DFT results

transition-state theory on r2SCAN+rVV10 predicts that one H2 molecule in normal-density amorphous SiO₂ generated by bond switching (single-cell bottleneck in a ring containing 7 silicon and 7 oxygen atoms, center-to-nearest-atom distance 2.39 Å in the pristine glass, closest approach 2.39 Å between H and O) (remark: this method missed its lab check on average over such films; the glass is a bond-switching model; uncertain by an order of magnitude or more; this model of silica is too open, and so too permeable) has a base-10 logarithm of the gas permeability of that cell in mol/(m·s·Pa) at 25 °C in the dilute limit of -16.7, a base-10 logarithm of the gas permeability of that cell in mol/(m·s·Pa) at 200 °C in the dilute limit of -15.2, a base-10 logarithm of the gas permeability of that cell in mol/(m·s·Pa) at 400 °C in the dilute limit of -14.4 and a base-10 logarithm of the gas permeability of that cell in mol/(m·s·Pa) at 900 °C in the dilute limit of -13.4.